First-principles data

spinel CuIr$_{2}$S$_{4}$ was studied in r²SCAN, where its magnetic moment equals 0.00 μB/atom.
mercury zinc oxide (HgZn$_{2}$O$_{3}$) [Fdd2, no. 43] was studied in r²SCAN, where its magnetic moment equals 0.00 μB/atom.
CsEr$_{6}$CI$_{12}$ [R$\bar{3}$, no. 148] was studied in r²SCAN (remark: 4f moments left out), where its magnetic moment equals 0.00 μB/atom.
Within HSE06, Hf$_{2}$ZrGeO$_{8}$ [I$\bar{4}$2m, no. 121] is found to have a magnetic moment of 0.00 μB/atom.
Cu$_{2}$SiTe$_{2}$S [Imm2, no. 44] was studied in r²SCAN+rVV10, where its magnetic moment equals 0.00 μB/atom.
Within r²SCAN+U, FeCr$_{4}$Sn$_{3}$(PO$_{4}$)$_{8}$ [Cm, no. 8] (remark: the magnetic order is undecided) is found to have a magnetic moment of 0.21 μB/atom.
Within r²SCAN, sodium palladium sulfide (NaPd$_{3}$S$_{4}$) [Pm$\bar{3}$n, no. 223] is found to have a magnetic moment of 0.00 μB/atom.
scandium aluminum germanide (ScAl$_{2}$Ge) [I4/mmm, no. 139] was studied in r²SCAN+rVV10, where its magnetic moment equals 0.00 μB/atom.
V$_{2}$TcRu intermetallic [Fm$\bar{3}$m, no. 225] was studied in r²SCAN, where its magnetic moment equals 0.16 μB/atom.
Ag2MgSnSe4 [I-42m] was studied in r²SCAN+rVV10, where its magnetic moment equals 0.00 μB/atom.
Within r²SCAN, La$_{2}$Ni$_{3}$Rh intermetallic [R$\bar{3}$m, no. 166] is found to have a magnetic moment of 0.00 μB/atom.
Within r²SCAN, bismuth palladium telluride (BiPd$_{2}$Te$_{3}$) [P2$_{1}$, no. 4] is found to have a magnetic moment of 0.00 μB/atom.
Within r²SCAN+rVV10, scandium tantalum nitride (Sc$_{3}$TaN$_{4}$) [P6$_{3}$/mmc, no. 194] is found to have a magnetic moment of 0.00 μB/atom.
Within HSE06, Al$_{2}$SeO$_{6}$ [P4$_{2}$/mnm, no. 136] is found to have a magnetic moment of 0.00 μB/atom.
Pt7Sn8ReS8 [P1, No. 1] was studied in r²SCAN, where its magnetic moment equals 0.00 μB/atom.
lithium aluminum selenide (LiAlSe2) [Pna21] was studied in r²SCAN+rVV10, where its magnetic moment equals 0.00 μB/atom.
Within r²SCAN, calcium cadmium phosphide (Ca$_{2}$Cd$_{2}$P$_{3}$) [C2/m, no. 12] is found to have a magnetic moment of 0.00 μB/atom.
Within PBEsol, NaMg$_{4}$Pd$_{5}$ intermetallic [P4/mmm, no. 123] is found to have a magnetic moment of 0.00 μB/atom.
barium zirconium oxide (Ba$_{2}$ZrO$_{3}$) [Immm, no. 71] was studied in r²SCAN+rVV10, where its magnetic moment equals 0.00 μB/atom.
La$_{3}$Mg$_{7}$Sn$_{4}$ intermetallic [C2/m, no. 12] was studied in r²SCAN+rVV10, where its magnetic moment equals 0.00 μB/atom.
BaBiO(BO3) [Pnma] was studied in r²SCAN, where its magnetic moment equals 0.00 μB/atom.
Within r²SCAN+rVV10, zirconium antimonide (Zr$_{3}$Sb) [Cmcm, no. 63] is found to have a magnetic moment of 0.00 μB/atom.
Sc3TlB [Pm-3m] was studied in r²SCAN, where its magnetic moment equals 0.00 μB/atom.
EuRuIn$_{5}$ intermetallic [P4/mmm, no. 123] was studied in r²SCAN, where its magnetic moment equals 0.00 μB/atom.